compound, space group, method, mean Bader basin volume (Y) [Å³], mean Bader basin volume (Co) [Å³], mean Bader basin volume (Si) [Å³]
Y3CoSi2, Pnma, r2SCAN, 17.2, 19.6, 30.1